Relaxed structures from a DFT study of dmap adsorbed on Al/Cu-terminated η2-CuAl(001) (axes b < c < a)

They can include metastable forms and reference structures, such as a clean host or a free molecule. Learned potentials proposed many of the starting structures, and made any amorphous part.

A slab (Al60C5Cu55H12NO), relaxed in rev-vdW-DF2 with the first 80 atoms held:
134
Lattice="11.861 0 0 -5.7262 10.3872 0 0 0 30" pbc="T T F"
Al 3.222 1.439 6
Cu 5.719 1.651 6.026
Al -0.295 3.516 6
Cu 2.202 3.728 6.026
Al 8.048 5.594 6
Cu -1.315 5.806 6.026
Al 4.531 7.671 6
Cu 7.028 7.883 6.026
Al 1.013 9.749 6
Cu 3.511 9.961 6.026
Al 8.217 1.863 6.053
Al 4.699 3.94 6.053
Al 1.182 6.018 6.053
Al -2.335 8.095 6.053
Al 6.008 10.173 6.053
Cu 1.074 1.818 7.314
Cu 9.417 3.895 7.314
Cu 5.9 5.973 7.314
Cu 2.382 8.05 7.314
Cu -1.135 10.128 7.314
Cu 10.333 1.429 7.399
Cu 6.815 3.507 7.399
Cu 3.298 5.584 7.399
Cu -0.219 7.662 7.399
Cu -3.737 9.739 7.399
Al 5.745 1.694 8.638
Al 2.228 3.772 8.638
Al -1.29 5.849 8.638
Al 7.054 7.926 8.638
Al 3.536 10.004 8.638
Al 2.954 0.985 8.86
Al -0.563 3.063 8.86
Al 7.78 5.14 8.86
Al 4.263 7.217 8.86
Al 0.745 9.295 8.86
Al 0.163 0.276 9.083
Al 8.507 2.353 9.083
Al 4.989 4.431 9.083
Al 1.472 6.508 9.083
Al -2.046 8.586 9.083
Cu 7.436 0.541 10.321
Cu 3.919 2.618 10.321
Cu 0.401 4.696 10.321
Cu -3.116 6.773 10.321
Cu 5.227 8.851 10.321
Cu 4.834 0.152 10.406
Cu 1.317 2.229 10.406
Cu -2.201 4.307 10.406
Cu 6.143 6.384 10.406
Cu 2.625 8.462 10.406
Al 9.552 0.107 11.668
Cu 0.189 0.319 11.694
Al 2.686 0.531 11.72
Al 6.035 2.185 11.668
Cu 8.532 2.397 11.694
Al -0.832 2.608 11.72
Al 2.517 4.262 11.668
Cu 5.015 4.474 11.694
Al 7.512 4.686 11.72
Al -1 6.34 11.668
Cu 1.497 6.551 11.694
Al 3.995 6.763 11.72
Al -4.518 8.417 11.668
Cu -2.02 8.629 11.694
Al 0.477 8.841 11.72
Cu 7.404 0.486 12.982
Cu 3.886 2.564 12.982
Cu 0.369 4.641 12.982
Cu -3.148 6.718 12.982
Cu 5.195 8.796 12.982
Cu 4.802 0.097 13.067
Cu 1.284 2.175 13.067
Cu -2.233 4.252 13.067
Cu 6.111 6.33 13.067
Cu 2.593 8.407 13.067
Al 0.214 0.362 14.305
Al 8.557 2.44 14.305
Al 5.04 4.517 14.305
Al 1.523 6.595 14.305
Al -1.995 8.672 14.305
Al 5.788 1.766 14.52
Al 2.267 3.834 14.529
Al -1.242 5.94 14.524
Al 3.571 10.069 14.528
Al 7.085 7.963 14.584
Al 2.984 1.032 14.738
Al 7.836 5.168 14.74
Al 4.265 7.269 14.732
Al 0.759 9.332 14.739
Al -0.535 3.115 14.758
Cu 10.253 1.289 16.062
Cu 6.725 3.37 16.068
Cu 3.219 5.441 16.061
Cu -0.35 7.552 16.123
Cu 5.504 9.268 16.147
Cu -3.773 9.592 16.06
Cu 7.694 0.977 16.169
Cu 4.18 3.061 16.18
Cu 0.656 5.132 16.171
Cu -2.881 7.226 16.181
Al 0.585 0.959 17.114
Al 8.92 3.068 17.114
Al 5.439 5.206 17.103
Al 1.898 7.235 17.07
Cu 3.039 1.121 17.231
Al 5.467 1.229 17.228
Cu 7.864 5.309 17.226
Cu 4.358 7.385 17.219
Cu 0.827 9.446 17.222
Cu -0.472 3.204 17.265
Al 1.997 3.37 17.297
Al -1.535 5.452 17.26
Al 3.326 9.622 17.301
Al -1.738 9.157 17.544
Al 6.873 7.665 17.568
O 7.209 8.375 19.138
H -2.385 6.832 19.576
N -1.799 8.854 19.715
H 0.257 9.409 19.742
H -0.051 7.649 19.755
H -3.272 10.359 19.987
H 4.144 0.543 20.054
H 7.319 5.774 20.095
C -0.395 8.617 20.143
C -2.597 7.691 20.234
C -4.11 7.897 20.337
C -2.263 10.118 20.343
C 7.107 6.59 20.807
H 6.017 6.721 20.862
H -4.306 8.661 21.117
H -2.215 7.449 21.245
H -0.337 8.614 21.246
H -2.261 10.016 21.443
H 7.477 6.294 21.801

A slab (Al60C5Cu55H12NO), relaxed in rev-vdW-DF2 with the first 80 atoms held:
134
Lattice="11.861 0 0 -5.7262 10.3872 0 0 0 30" pbc="T T F"
Al 3.222 1.439 6
Cu 5.719 1.651 6.026
Al -0.295 3.516 6
Cu 2.202 3.728 6.026
Al 8.048 5.594 6
Cu -1.315 5.806 6.026
Al 4.531 7.671 6
Cu 7.028 7.883 6.026
Al 1.013 9.749 6
Cu 3.511 9.961 6.026
Al 8.217 1.863 6.053
Al 4.699 3.94 6.053
Al 1.182 6.018 6.053
Al -2.335 8.095 6.053
Al 6.008 10.173 6.053
Cu 1.074 1.818 7.314
Cu 9.417 3.895 7.314
Cu 5.9 5.973 7.314
Cu 2.382 8.05 7.314
Cu -1.135 10.128 7.314
Cu 10.333 1.429 7.399
Cu 6.815 3.507 7.399
Cu 3.298 5.584 7.399
Cu -0.219 7.662 7.399
Cu -3.737 9.739 7.399
Al 5.745 1.694 8.638
Al 2.228 3.772 8.638
Al -1.29 5.849 8.638
Al 7.054 7.926 8.638
Al 3.536 10.004 8.638
Al 2.954 0.985 8.86
Al -0.563 3.063 8.86
Al 7.78 5.14 8.86
Al 4.263 7.217 8.86
Al 0.745 9.295 8.86
Al 0.163 0.276 9.083
Al 8.507 2.353 9.083
Al 4.989 4.431 9.083
Al 1.472 6.508 9.083
Al -2.046 8.586 9.083
Cu 7.436 0.541 10.321
Cu 3.919 2.618 10.321
Cu 0.401 4.696 10.321
Cu -3.116 6.773 10.321
Cu 5.227 8.851 10.321
Cu 4.834 0.152 10.406
Cu 1.317 2.229 10.406
Cu -2.201 4.307 10.406
Cu 6.143 6.384 10.406
Cu 2.625 8.462 10.406
Al 9.552 0.107 11.668
Cu 0.189 0.319 11.694
Al 2.686 0.531 11.72
Al 6.035 2.185 11.668
Cu 8.532 2.397 11.694
Al -0.832 2.608 11.72
Al 2.517 4.262 11.668
Cu 5.015 4.474 11.694
Al 7.512 4.686 11.72
Al -1 6.34 11.668
Cu 1.497 6.551 11.694
Al 3.995 6.763 11.72
Al -4.518 8.417 11.668
Cu -2.02 8.629 11.694
Al 0.477 8.841 11.72
Cu 7.404 0.486 12.982
Cu 3.886 2.564 12.982
Cu 0.369 4.641 12.982
Cu -3.148 6.718 12.982
Cu 5.195 8.796 12.982
Cu 4.802 0.097 13.067
Cu 1.284 2.175 13.067
Cu -2.233 4.252 13.067
Cu 6.111 6.33 13.067
Cu 2.593 8.407 13.067
Al 0.214 0.362 14.305
Al 8.557 2.44 14.305
Al 5.04 4.517 14.305
Al 1.523 6.595 14.305
Al -1.995 8.672 14.305
Al 5.771 1.782 14.532
Al -1.264 5.945 14.501
Al 7.089 7.995 14.542
Al 3.572 10.07 14.542
Al 2.267 3.741 14.623
Al -0.574 3.116 14.744
Al 4.298 7.282 14.732
Al 3.016 1.019 14.754
Al 7.808 5.188 14.759
Al 0.772 9.345 14.762
Cu 0.632 5.076 15.978
Cu 3.221 5.476 15.974
Cu 10.262 1.298 16.078
Cu 6.733 3.364 16.081
Cu -0.267 7.497 16.085
Cu -3.819 9.615 16.087
Cu 7.697 0.959 16.183
Cu -2.853 7.218 16.176
Cu 5.496 9.321 16.186
Cu 4.116 3.149 16.355
Al 0.657 1.13 17.052
Al 8.957 3.074 17.11
Al 5.425 5.193 17.066
Al -1.609 9.297 17.107
Cu 3.069 1.171 17.236
Cu 4.365 7.386 17.216
Al 5.522 1.298 17.281
Cu -0.415 3.258 17.28
Cu 7.89 5.3 17.262
Al -1.487 5.46 17.258
Al 6.835 7.561 17.317
Cu 0.849 9.388 17.282
Al 3.28 9.555 17.292
Al 1.855 7.028 17.368
Al 2 3.873 17.822
O 1.796 5.699 18.695
H 4.472 3 19.701
H 2.729 1.382 19.79
N 2.429 3.471 19.927
H 4.136 4.743 19.855
C 1.739 5.836 20.119
H 0.75 7.765 20.139
H 1.054 1.881 20.153
C 3.856 3.746 20.221
H -0.361 6.372 20.213
C 2.111 2.094 20.359
H 0.51 4.104 20.466
H 2.703 6.255 20.472
C 0.611 6.757 20.559
C 1.55 4.422 20.652
H 4.039 3.689 21.309
H 2.315 1.979 21.439
H 1.748 4.373 21.739
H 0.591 6.843 21.657

A slab (Al60C5Cu55H12NO), relaxed in rev-vdW-DF2 with the first 80 atoms held:
134
Lattice="11.861 0 0 -5.7262 10.3872 0 0 0 30" pbc="T T F"
Al 3.222 1.439 6
Cu 5.719 1.651 6.026
Al -0.295 3.516 6
Cu 2.202 3.728 6.026
Al 8.048 5.594 6
Cu -1.315 5.806 6.026
Al 4.531 7.671 6
Cu 7.028 7.883 6.026
Al 1.013 9.749 6
Cu 3.511 9.961 6.026
Al 8.217 1.863 6.053
Al 4.699 3.94 6.053
Al 1.182 6.018 6.053
Al -2.335 8.095 6.053
Al 6.008 10.173 6.053
Cu 1.074 1.818 7.314
Cu 9.417 3.895 7.314
Cu 5.9 5.973 7.314
Cu 2.382 8.05 7.314
Cu -1.135 10.128 7.314
Cu 10.333 1.429 7.399
Cu 6.815 3.507 7.399
Cu 3.298 5.584 7.399
Cu -0.219 7.662 7.399
Cu -3.737 9.739 7.399
Al 5.745 1.694 8.638
Al 2.228 3.772 8.638
Al -1.29 5.849 8.638
Al 7.054 7.926 8.638
Al 3.536 10.004 8.638
Al 2.954 0.985 8.86
Al -0.563 3.063 8.86
Al 7.78 5.14 8.86
Al 4.263 7.217 8.86
Al 0.745 9.295 8.86
Al 0.163 0.276 9.083
Al 8.507 2.353 9.083
Al 4.989 4.431 9.083
Al 1.472 6.508 9.083
Al -2.046 8.586 9.083
Cu 7.436 0.541 10.321
Cu 3.919 2.618 10.321
Cu 0.401 4.696 10.321
Cu -3.116 6.773 10.321
Cu 5.227 8.851 10.321
Cu 4.834 0.152 10.406
Cu 1.317 2.229 10.406
Cu -2.201 4.307 10.406
Cu 6.143 6.384 10.406
Cu 2.625 8.462 10.406
Al 9.552 0.107 11.668
Cu 0.189 0.319 11.694
Al 2.686 0.531 11.72
Al 6.035 2.185 11.668
Cu 8.532 2.397 11.694
Al -0.832 2.608 11.72
Al 2.517 4.262 11.668
Cu 5.015 4.474 11.694
Al 7.512 4.686 11.72
Al -1 6.34 11.668
Cu 1.497 6.551 11.694
Al 3.995 6.763 11.72
Al -4.518 8.417 11.668
Cu -2.02 8.629 11.694
Al 0.477 8.841 11.72
Cu 7.404 0.486 12.982
Cu 3.886 2.564 12.982
Cu 0.369 4.641 12.982
Cu -3.148 6.718 12.982
Cu 5.195 8.796 12.982
Cu 4.802 0.097 13.067
Cu 1.284 2.175 13.067
Cu -2.233 4.252 13.067
Cu 6.111 6.33 13.067
Cu 2.593 8.407 13.067
Al 0.214 0.362 14.305
Al 8.557 2.44 14.305
Al 5.04 4.517 14.305
Al 1.523 6.595 14.305
Al -1.995 8.672 14.305
Al 2.253 3.868 14.5
Al -1.254 5.917 14.543
Al 7.09 7.993 14.542
Al 3.562 10.091 14.532
Al 5.784 1.664 14.623
Al 2.943 1.039 14.745
Al 7.815 5.204 14.732
Al -0.535 3.111 14.759
Al 4.29 7.268 14.762
Al 0.806 9.328 14.754
Cu 4.149 2.999 15.978
Cu 6.737 3.399 15.976
Cu 10.251 1.286 16.081
Cu 3.25 5.42 16.085
Cu -0.302 7.537 16.088
Cu -3.807 9.608 16.078
Cu 0.665 5.14 16.176
Cu -2.847 7.244 16.186
Cu 5.488 9.269 16.183
Cu 7.634 1.071 16.354
Al 0.614 0.996 17.111
Al 8.943 3.116 17.063
Al 1.908 7.22 17.106
Al -1.551 9.439 17.054
Cu 7.882 5.308 17.216
Cu 0.861 9.481 17.235
Cu 3.104 1.181 17.282
Cu -0.453 3.222 17.262
Al 2.031 3.381 17.256
Al -1.508 5.484 17.318
Cu 4.367 7.311 17.282
Al 6.797 7.478 17.293
Al 3.314 9.608 17.282
Al 5.371 4.952 17.37
Al 5.521 1.798 17.821
O 5.307 3.623 18.698
H 8.019 0.974 19.69
H 7.647 2.71 19.841
H 0.583 9.708 19.785
N 5.967 1.403 19.923
C 5.236 3.756 20.121
H 4.21 5.665 20.138
C 7.389 1.708 20.21
H 3.126 4.249 20.201
H -1.101 10.173 20.158
C 5.68 0.02 20.358
H 4.037 2.001 20.463
H 6.189 4.193 20.482
C 4.087 4.653 20.554
C 5.071 2.337 20.651
H 7.578 1.657 21.298
H 0.166 10.297 21.436
H 5.271 2.289 21.738
H 4.057 4.736 21.652

A slab (Al60C5Cu55H12NO), relaxed in rev-vdW-DF2 with the first 80 atoms held:
134
Lattice="11.861 0 0 -5.7262 10.3872 0 0 0 30" pbc="T T F"
Al 3.222 1.439 6
Cu 5.719 1.651 6.026
Al -0.295 3.516 6
Cu 2.202 3.728 6.026
Al 8.048 5.594 6
Cu -1.315 5.806 6.026
Al 4.531 7.671 6
Cu 7.028 7.883 6.026
Al 1.013 9.749 6
Cu 3.511 9.961 6.026
Al 8.217 1.863 6.053
Al 4.699 3.94 6.053
Al 1.182 6.018 6.053
Al -2.335 8.095 6.053
Al 6.008 10.173 6.053
Cu 1.074 1.818 7.314
Cu 9.417 3.895 7.314
Cu 5.9 5.973 7.314
Cu 2.382 8.05 7.314
Cu -1.135 10.128 7.314
Cu 10.333 1.429 7.399
Cu 6.815 3.507 7.399
Cu 3.298 5.584 7.399
Cu -0.219 7.662 7.399
Cu -3.737 9.739 7.399
Al 5.745 1.694 8.638
Al 2.228 3.772 8.638
Al -1.29 5.849 8.638
Al 7.054 7.926 8.638
Al 3.536 10.004 8.638
Al 2.954 0.985 8.86
Al -0.563 3.063 8.86
Al 7.78 5.14 8.86
Al 4.263 7.217 8.86
Al 0.745 9.295 8.86
Al 0.163 0.276 9.083
Al 8.507 2.353 9.083
Al 4.989 4.431 9.083
Al 1.472 6.508 9.083
Al -2.046 8.586 9.083
Cu 7.436 0.541 10.321
Cu 3.919 2.618 10.321
Cu 0.401 4.696 10.321
Cu -3.116 6.773 10.321
Cu 5.227 8.851 10.321
Cu 4.834 0.152 10.406
Cu 1.317 2.229 10.406
Cu -2.201 4.307 10.406
Cu 6.143 6.384 10.406
Cu 2.625 8.462 10.406
Al 9.552 0.107 11.668
Cu 0.189 0.319 11.694
Al 2.686 0.531 11.72
Al 6.035 2.185 11.668
Cu 8.532 2.397 11.694
Al -0.832 2.608 11.72
Al 2.517 4.262 11.668
Cu 5.015 4.474 11.694
Al 7.512 4.686 11.72
Al -1 6.34 11.668
Cu 1.497 6.551 11.694
Al 3.995 6.763 11.72
Al -4.518 8.417 11.668
Cu -2.02 8.629 11.694
Al 0.477 8.841 11.72
Cu 7.404 0.486 12.982
Cu 3.886 2.564 12.982
Cu 0.369 4.641 12.982
Cu -3.148 6.718 12.982
Cu 5.195 8.796 12.982
Cu 4.802 0.097 13.067
Cu 1.284 2.175 13.067
Cu -2.233 4.252 13.067
Cu 6.111 6.33 13.067
Cu 2.593 8.407 13.067
Al 0.214 0.362 14.305
Al 8.557 2.44 14.305
Al 5.04 4.517 14.305
Al 1.523 6.595 14.305
Al -1.995 8.672 14.305
Al 5.781 1.757 14.532
Al 2.274 3.849 14.505
Al -1.254 5.914 14.528
Al 3.594 10.093 14.519
Al 7.077 7.97 14.59
Al 2.978 1.033 14.744
Al -0.539 3.095 14.741
Al 7.827 5.171 14.737
Al 4.261 7.275 14.731
Al 0.782 9.345 14.758
Cu 10.296 1.262 16.123
Cu 6.732 3.37 16.062
Cu 3.216 5.435 16.063
Cu -0.302 7.523 16.058
Cu -3.853 9.636 16.083
Cu 7.697 0.976 16.171
Cu 4.184 3.06 16.172
Cu 0.65 5.127 16.167
Cu -2.883 7.229 16.179
Cu 5.509 9.274 16.176
Al 8.93 3.069 17.096
Al 5.444 5.197 17.102
Al 1.887 7.208 17.121
Al -1.627 9.313 17.069
Cu 3.04 1.133 17.243
Cu -0.487 3.205 17.232
Al 1.949 3.297 17.195
Cu 7.875 5.308 17.227
Cu 4.353 7.366 17.205
Al 3.307 9.589 17.247
Al 5.515 1.31 17.309
Al -1.527 5.473 17.3
Cu 0.834 9.446 17.266
Al 0.518 0.848 17.538
Al 6.886 7.637 17.582
O 6.885 8.177 19.223
H 2.409 0.077 19.619
N 0.383 0.639 19.704
H 10.141 0.766 19.77
H -0.26 2.666 19.813
H 5.067 9.478 19.752
H -2.324 8.235 19.87
H 1.498 2.423 20.017
C 10.932 0.103 20.149
C 0.508 2.015 20.259
C -4.189 10.233 20.257
C -4.389 8.714 20.359
C -3.045 8.059 20.685
H -3.181 6.974 20.79
H 6.788 8.521 21.214
H 10.882 0.085 21.252
H 1.756 0.222 21.273
H 0.38 1.981 21.355
H -2.618 8.455 21.62

A slab (Al60C5Cu55H12NO), relaxed in rev-vdW-DF2 with the first 80 atoms held:
134
Lattice="11.861 0 0 -5.7262 10.3872 0 0 0 30" pbc="T T F"
Al 3.222 1.439 6
Cu 5.719 1.651 6.026
Al -0.295 3.516 6
Cu 2.202 3.728 6.026
Al 8.048 5.594 6
Cu -1.315 5.806 6.026
Al 4.531 7.671 6
Cu 7.028 7.883 6.026
Al 1.013 9.749 6
Cu 3.511 9.961 6.026
Al 8.217 1.863 6.053
Al 4.699 3.94 6.053
Al 1.182 6.018 6.053
Al -2.335 8.095 6.053
Al 6.008 10.173 6.053
Cu 1.074 1.818 7.314
Cu 9.417 3.895 7.314
Cu 5.9 5.973 7.314
Cu 2.382 8.05 7.314
Cu -1.135 10.128 7.314
Cu 10.333 1.429 7.399
Cu 6.815 3.507 7.399
Cu 3.298 5.584 7.399
Cu -0.219 7.662 7.399
Cu -3.737 9.739 7.399
Al 5.745 1.694 8.638
Al 2.228 3.772 8.638
Al -1.29 5.849 8.638
Al 7.054 7.926 8.638
Al 3.536 10.004 8.638
Al 2.954 0.985 8.86
Al -0.563 3.063 8.86
Al 7.78 5.14 8.86
Al 4.263 7.217 8.86
Al 0.745 9.295 8.86
Al 0.163 0.276 9.083
Al 8.507 2.353 9.083
Al 4.989 4.431 9.083
Al 1.472 6.508 9.083
Al -2.046 8.586 9.083
Cu 7.436 0.541 10.321
Cu 3.919 2.618 10.321
Cu 0.401 4.696 10.321
Cu -3.116 6.773 10.321
Cu 5.227 8.851 10.321
Cu 4.834 0.152 10.406
Cu 1.317 2.229 10.406
Cu -2.201 4.307 10.406
Cu 6.143 6.384 10.406
Cu 2.625 8.462 10.406
Al 9.552 0.107 11.668
Cu 0.189 0.319 11.694
Al 2.686 0.531 11.72
Al 6.035 2.185 11.668
Cu 8.532 2.397 11.694
Al -0.832 2.608 11.72
Al 2.517 4.262 11.668
Cu 5.015 4.474 11.694
Al 7.512 4.686 11.72
Al -1 6.34 11.668
Cu 1.497 6.551 11.694
Al 3.995 6.763 11.72
Al -4.518 8.417 11.668
Cu -2.02 8.629 11.694
Al 0.477 8.841 11.72
Cu 7.404 0.486 12.982
Cu 3.886 2.564 12.982
Cu 0.369 4.641 12.982
Cu -3.148 6.718 12.982
Cu 5.195 8.796 12.982
Cu 4.802 0.097 13.067
Cu 1.284 2.175 13.067
Cu -2.233 4.252 13.067
Cu 6.111 6.33 13.067
Cu 2.593 8.407 13.067
Al 0.214 0.362 14.305
Al 8.557 2.44 14.305
Al 5.04 4.517 14.305
Al 1.523 6.595 14.305
Al -1.995 8.672 14.305
Al 2.28 3.849 14.535
Al -1.255 5.916 14.54
Al 7.09 7.997 14.542
Al 5.73 1.773 14.551
Al 3.577 10.005 14.572
Al -0.52 3.137 14.725
Al 0.749 9.308 14.698
Al 2.95 1.045 14.751
Al 7.81 5.179 14.783
Al 4.321 7.269 14.788
Cu 7.619 0.922 15.941
Cu 10.281 1.319 15.923
Cu 6.773 3.319 16.14
Cu 3.211 5.475 16.098
Cu -0.296 7.524 16.071
Cu -3.802 9.589 16.083
Cu 4.217 3.068 16.227
Cu 0.66 5.145 16.179
Cu -2.85 7.183 16.209
Cu 5.466 9.35 16.27
Al 5.436 5.21 17.048
Al 0.601 1.001 17.096
Al 1.917 7.305 17.114
Al -1.565 9.357 17.085
Cu 3.09 1.152 17.246
Cu -0.475 3.195 17.218
Cu 0.868 9.476 17.197
Al 1.998 3.381 17.282
Cu 7.89 5.206 17.316
Al -1.55 5.364 17.285
Cu 4.333 7.487 17.317
Al 6.838 7.54 17.317
Al 8.903 2.743 17.397
Al 5.639 1.385 17.524
Al 3.307 10 17.529
O 8.873 1.242 18.657
H 5.284 3.819 19.581
N 5.889 1.786 19.682
H 3.947 2.64 19.681
H 7.479 3.169 19.715
C 8.408 1.248 20.017
C 4.952 2.881 20.049
H 4.397 0.352 20.104
H 0.32 10.082 20.062
C 7.232 2.204 20.197
H 8.1 0.216 20.267
C 5.441 0.553 20.38
H 9.864 2.699 20.722
H 10.422 1.01 20.753
C 9.557 1.662 20.934
H 4.935 3.008 21.146
H 7.112 2.401 21.279
H 5.515 0.693 21.473
H 9.273 1.585 21.994
